## V [Im-3m], ISPIN = 1
DFT-r2SCAN results
formation energy: 0.00 eV/atom

## NaRe2O6 [P4/mmm]
DFT-PBEsol results
formation energy: -1.78 eV/atom

## Rb2Ti2O5 [C2/m]
DFT-PBE results
formation energy: -2.65 eV/atom

## Mg2HfSe4 [Cmmm]
DFT-r2SCAN results
formation energy: -1.48 eV/atom

## Mg2Ag5Ga3 [R-3m]
DFT-PBE results
formation energy: -0.11 eV/atom

## Rb3Ca2MgBi3 [Cmme]
r2SCAN+rVV10 results
formation energy: -0.79 eV/atom

## Sr2MgSi2O7 [P21/c]
DFT-HSE06 results
formation energy: -3.08 eV/atom
expt.: Sr2MgSi2O7 (P-421m): formation enthalpy -921.74 kcal/mol (298 K)

## Co2PtS3 [P-4m2]
r2SCAN+rVV10 results
formation energy: -0.48 eV/atom

## CeFe10Si2 [C2/m]
DFT-r2SCAN results
formation energy: -0.17 eV/atom

## Li2ZnI4 [I-4]
r2SCANh results
formation energy: -1.13 eV/atom

## Ba2AuN [R-3m]
DFT-r2SCAN results
formation energy: -0.68 eV/atom

## cubic CsI
DFT-HSE06 results
formation energy: -1.67 eV/atom
expt.: formation enthalpy -337 kJ/mol, or -1.746 eV/atom (298 K)